Computed values

We ran PBEsol on substitutional Ba on the Si site (BaSi) in 3C-SiC (net charge: +2, number of unpaired electrons: 4) (remark: one k-point may split these falsely by several percent) and found that its minimum principal value of the onsite force-constant tensor Φii of the barium atom is 12.7 eV/Å², its on-site force constant of Ba along the intermediate principal axis is 12.7 eV/Å² and its on-site IFC of Ba (stiffest axis) is 13.2 eV/Å².